{"compound": "bare Si(111), with adatoms and rest atoms (2×2)", "system": "one impact of a neutral 50 eV Ar atom, incident along the normal, on a line that passes 1.28 Å from Si 1.3 Å below the top and 1.35 Å from Si 1.8 Å below the top, slab at 0 K, depths below the host's highest atom, negative above it", "method": "r2SCAN molecular dynamics", "remark": "one trajectory, not a mean", "E_kin of the projectile at 23 fs [eV]": 28.39, "E_kin of the projectile at 28.8 fs [eV]": 23.31, "E_kin of the projectile at 58.7 fs [eV]": 4.83, "E_kin of the projectile at 202 fs [eV]": 0.33, "E_kin of the projectile at 328 fs [eV]": 0.08, "E_kin of the projectile at 496 fs [eV]": 0.52}
{"compound": "single-layer MoS2", "system": "one impact of a neutral 25 eV Ne atom, incident along the normal, aimed at a point 0.1 Å from the highest Mo atom, on a line that passes 1.77 Å from S at the top and 1.80 Å from S at the top, slab at 0 K, depths below the host's highest atom, negative above it", "method": "r2SCAN molecular dynamics", "remark": "one trajectory, not a mean", "E_kin of the projectile at 32.2 fs [eV]": 5.72, "E_kin of the projectile at 40.3 fs [eV]": 7.62, "E_kin of the projectile at 47.9 fs [eV]": 8.06, "E_kin of the projectile at 55.2 fs [eV]": 8.15}
{"compound": "amorphous SiO2 with a free OH surface concentration of 1.4 × 10¹⁴ cm⁻²", "system": "one impact of a neutral 25 eV O atom, incident along the normal, aimed at a point 0.1 Å from the highest Si atom, on a line that passes 1.28 Å from O at the top and 1.96 Å from H 0.1 Å above the top, slab at 0 K, at the moment of the greatest force on the projectile", "method": "r2SCAN molecular dynamics", "remark": "the total energy wasn't well conserved; one trajectory, not a mean; a learned potential made the glass", "projectile KE [eV]": 3.63}